Computed values

Calculations on interstitial-type H defect near the boundary of non-crystalline HfO<sub>2</sub> on non-crystalline InGa<sub>3</sub>Zn<sub>2</sub>O<sub>8</sub> (z = 3.8 Å into a-HfO<sub>2</sub> (z = 0 at interface 2), nearest bonded atoms 1 O at q = +1 and 3 Hf at q = -1) with r2SCAN meta-GGA (remark: one site in one model; shallow levels aren't counted) yield a charge state stable throughout the band gap of amorphous InGa<sub>3</sub>Zn<sub>2</sub>O<sub>8</sub> of 1 e.